[HSE06 (relaxed in HSE06)] oxygen interstitial (O_i) in amorphous Ga-Zn oxide with Ga:Zn = 2:1, at a site where it rests at charge 0 as a peroxide ion, with O bonded to Ga at 1.89 Å, Ga at 2.00 Å, Zn at 2.45 Å, and O bonded to Zn at 1.97 Å, Ga at 2.07 Å, Fermi level at the conduction band minimum, against ½O2 (remark: a learned potential made the glass; not checked against measurements, and a related check on crystals missed; one site in one model): formation energy of the defect in the -1 charge state = 0.01 eV
[r2SCAN+rVV10//rev-vdW-DF2] B adatom on the Ir(111) surface with an initial B areal density of 21.3 nm⁻², slab area 1.03 × 10⁻¹⁴ cm² per cell (remark: the same calculation in rev-vdW-DF2 missed its lab check on clean surfaces; the search may have missed a lower arrangement of the layer): formation energy w.r.t. BH₃(g) + H₂(g) = -1.08 eV, weakening of adsorption relative to the clean surface (positive if weaker) = 0.56 eV
[r2SCAN+rVV10//rev-vdW-DF2] SiH2Cl adsorbed on Si-terminated CoSi2(111) precovered with 2.7 Me-amd per nm², 1.49 nm² cell, Me-amd: N,N'-dimethylacetamidinate (remark: the same calculation in rev-vdW-DF2 missed its lab check on clean surfaces; the layer has a lower arrangement that the search missed): energy of formation from SiH₄(g), HCl(g) and H₂(g) = -2.24 eV
[optB88-vdW//rev-vdW-DF2] c-C(CH₃)CH₂CH₂CHCH/Rh(100) (remark: the same calculation in rev-vdW-DF2 missed its lab check): formation energy w.r.t. CH₄(g) + H₂(g) = 3.80 eV
[HSE06] substitutional N on the O site in amorphous In-Ga-O (In:Ga = 1:5), mean over 9 sites with 3 Ga around the defect's anion, Fermi level at the conduction band minimum, against ½N2 and ½O2 (remark: a learned potential made the glass; not checked against measurements, and a related check on crystals missed; a single hole may be bound too weakly): formation energy of the defect in the 0 charge state = 4.54 eV
[HSE06+D3(BJ)] tungsten vacancy close to the a-Al₂O₃/ML-WSe₂ interface, 3.2 Å into the monolayer WSe2 from interface 2, at a site bonded to 6 Se, Fermi level at the VBM of monolayer WSe2, against bcc W (remark: one site in one model; includes a wider rearrangement of the stack; the carrier is trapped on other atoms nearby; not converged with the cell's size; a hybrid's energy for a metal is a doubtful reference; not checked against measurements): formation energy, charge state -4 = 10.53 eV
[HISS] Zr_Al point defect close to the interface of amorphous ZrO₂ on amorphous Al₂O₃, 5.0 Å into the amorphous Al2O3 from interface 1, at a site bonded to 5 O, Fermi level at the VBM of amorphous ZrO2, against hcp Zr and fcc Al (remark: one site in one model; a hybrid's energy for a metal is a doubtful reference; not checked against measurements): formation energy, charge state +1 = -5.34 eV
[r2SCAN] oxygen interstitial (O_i) in amorphous In-Zn oxide with In:Zn = 2:1, at a site where it rests at charge 0 as a peroxide ion, with O bonded to Zn at 2.02 Å, In at 2.31 Å, and O bonded to In at 2.12 Å, Zn at 2.15 Å, Zn at 2.16 Å, Fermi level at the conduction band minimum, against ½O2 (remark: a learned potential made the glass; not checked against measurements, and a related check on crystals missed; one site in one model; includes a lasting rearrangement of the glass): formation energy of the defect in the -2 charge state = -0.04 eV
[RPBE//rev-vdW-DF2] Al(CH3) adsorbed on Al/Ni-terminated NiAl(110) precovered with 5.3 Al(CH3) per nm², 0.94 nm² cell (remark: the same calculation in rev-vdW-DF2 missed its lab check on clean surfaces): formation energy relative to Al(s), CH₄(g) and H₂(g) = 0.19 eV, weakening of adsorption relative to the clean surface (positive if weaker) = 0.24 eV
[r2SCAN] near-interface H interstitial in the o-HfO₂(100)/a-SiO₂ stack, 4.0 Å into the orthorhombic HfO2 from interface 2, bonded to 1 O at charge +1, bonded to 3 Hf at charge -2, Fermi level at the VBM of orthorhombic HfO2, against H2 molecules (remark: one site in one model; the H stays a proton, with its electrons on the stack's own atoms; not checked against measurements): formation energy, charge state 0 = 2.50 eV
[HSE06] In on Al's site near the interface of Al2O3 on As-terminated In0.5Ga0.5As(001), 5.1 Å into the amorphous Al2O3 from interface 1, the upper As-terminated (001) face of In0.5Ga0.5As against Al2O3, at a site bonded to 5 O, Fermi level at the VBM of In0.5Ga0.5As, against tetragonal In and fcc Al (remark: one site in one model; not converged with the cell's size; a hybrid's energy for a metal is a doubtful reference; not checked against measurements): formation energy, charge state 0 = 4.22 eV
[RPBE//rev-vdW-DF2] SiH3 adsorbed on Ru(0001) precovered with 1.3 hfac per nm², 1.59 nm² cell, hfac: hexafluoroacetylacetonate (remark: the same calculation in rev-vdW-DF2 missed its lab check on clean surfaces): formation energy w.r.t. SiH₄(g) + H₂(g) = -1.92 eV
[r2SCAN+rVV10//rev-vdW-DF2] RhCl on Al/Rh-terminated RhAl(110) with 5.9 preadsorbed AlCl per nm², slab area 1.01 × 10⁻¹⁴ cm² per cell (remark: the same calculation in rev-vdW-DF2 missed its lab check on clean surfaces; an adsorbed state may be short-lived): formation energy relative to Rh(s), HCl(g) and H₂(g) = -1.95 eV, weakening of adsorption relative to the clean surface (positive if weaker) = -1.71 eV
[r2SCAN] O vacancy near the amorphous HfO₂/amorphous Al₂O₃ interface, 0.1 Å from interface 1 in a-Al₂O₃, coordinated by 1 Al and 2 Hf, EF at the a-HfO₂ VBM, chemical potential referenced to O₂ molecules (remark: one site in one model; a nearby site is lower; a lower state of another sort isn't counted; not checked against measurements): formation energy, charge state +1 = 3.80 eV
[r2SCAN+rVV10//rev-vdW-DF2] CH₃CH* on Al-terminated D0₂₃ (tI16) ZrAl₃(110) (remark: the same calculation in rev-vdW-DF2 missed its lab check): formation energy w.r.t. CH₄(g) + H₂(g) = 1.29 eV
[rev-vdW-DF2] Ni(iPr-amd) adsorbed on Ni/Si-terminated NiSi(010) (axes b < a < c), iPr-amd: N,N'-diisopropylacetamidinate (remark: this method missed its lab check): E_f (vs. Ni(s), CH₄(g), NH₃(g), H₂(g)) = 4.08 eV